Simulation summary

With r2SCAN, we obtain for H solute at the Σ9(114)[1-10] STGB in bcc W (most favorable segregation site, 1 solute per 0.85 nm²) a minimum H-W distance from the solute of 1.96 Å, a Bader charge of the hydrogen solute of -0.44 e and a hydrogen solute atomic volume from Voronoi analysis of 10.8 Å^3.